First-principles data

compound, symmetry, case, functional, remark, isotropic ¹⁷⁷Hf hyperfine coupling a [MHz], axial ¹⁷⁷Hf hyperfine coupling b (A∥ = a + 2b) [MHz]
hafnia, "Pca21, orthorhombic", "Ta-H pair (Ta_Hf–H_i), charge -1, spin 1/2, about C1 symmetry, nucleus: Hf with 7 O at 2.04 to 2.25 Å, 3.4 Å from the atom with the most spin", HSE, hardly checked against measurements for such a metal; the electron may be partly the host's own; the isotropic part lacks core polarization, 20.4, -0.58